{"compound": "gas-phase reaction MnCp(vtms)(CO)2 → MnCp(CO)2 + SiMe3(vinyl)", "system": "vtms: vinyltrimethylsilane", "method": "a collision-limit estimate on ωB97M(2)//PBE0-D3(BJ)", "remark": "not checked against measurements; far from the other functionals; a ground state's spin is unsure", "log10 k_∞ (s⁻¹), upper bound, 200 °C": -5.4, "log10 k_∞ (s⁻¹), upper bound, 300 °C": -0.8, "log10 k_∞ (s⁻¹), upper bound, 400 °C": 2.5}
{"compound": "the gas-phase reaction Ca(acac)2 → Ca(acac) + acac", "system": "acac: acetylacetonato", "method": "a collision-limit estimate on ωB97M(2)//PBE0-D3(BJ)", "remark": "not checked against measurements", "log10 k_∞ (s⁻¹), upper bound, 200 °C": -35.5, "log10 k_∞ (s⁻¹), upper bound, 300 °C": -25.7, "log10 k_∞ (s⁻¹), upper bound, 400 °C": -18.8}
{"compound": "gas-phase reaction Fe(CO)4(PMe3) → Fe(CO)3(PMe3) + CO", "method": "a collision-limit estimate on CCSD(T)//PBE0-D3(BJ)", "remark": "not checked against measurements; a ground state's spin is unsure; the program warned about an electronic state", "log10 k_∞ (s⁻¹), upper bound, 200 °C": -1.4, "log10 k_∞ (s⁻¹), upper bound, 300 °C": 2.4, "log10 k_∞ (s⁻¹), upper bound, 400 °C": 5.0}
{"compound": "gas-phase reaction SnH2F2 → SnHF2 + H", "method": "a collision-limit estimate on ωB97M-V//PBE0-D3(BJ)", "remark": "not checked against measurements", "log10 k_∞ (s⁻¹), upper bound, 200 °C": -16.6, "log10 k_∞ (s⁻¹), upper bound, 300 °C": -10.8, "log10 k_∞ (s⁻¹), upper bound, 400 °C": -6.6}
{"compound": "the gas-phase reaction Rh(allyl)(chd) → Rh(allyl) + chd", "system": "chd: 1,3-cyclohexadiene", "method": "a collision-limit estimate on r2SCAN-D4//PBE0-D3(BJ)", "remark": "not checked against measurements", "log10 k_∞ (s⁻¹), upper bound, 200 °C": -9.0, "log10 k_∞ (s⁻¹), upper bound, 300 °C": -4.0, "log10 k_∞ (s⁻¹), upper bound, 400 °C": -0.5}
{"compound": "gas-phase reaction AlMe(OMe)2 → Al(OMe)2 + Me", "method": "a collision-limit estimate on ωB97M(2)//PBE0-D3(BJ)", "remark": "not checked against measurements", "log10 k_∞ (s⁻¹), upper bound, 200 °C": -21.3, "log10 k_∞ (s⁻¹), upper bound, 300 °C": -14.4, "log10 k_∞ (s⁻¹), upper bound, 400 °C": -9.6}
{"compound": "gas-phase reaction Be(OH)2 → Be(OH) + OH", "method": "a collision-limit estimate on r2SCAN-D4//PBE0-D3(BJ)", "remark": "not checked against measurements", "log10 k_∞ (s⁻¹), upper bound, 200 °C": -43.5, "log10 k_∞ (s⁻¹), upper bound, 300 °C": -32.9, "log10 k_∞ (s⁻¹), upper bound, 400 °C": -25.4}
{"compound": "the gas-phase reaction SnH2(NCMe) → SnH2 + MeCN", "system": "NCMe: acetonitrile", "method": "a collision-limit estimate on CCSD(T)//PBE0-D3(BJ)", "remark": "not checked against measurements", "log10 k_∞ (s⁻¹), upper bound, 200 °C": 10.3, "log10 k_∞ (s⁻¹), upper bound, 300 °C": 11.4, "log10 k_∞ (s⁻¹), upper bound, 400 °C": 12.1}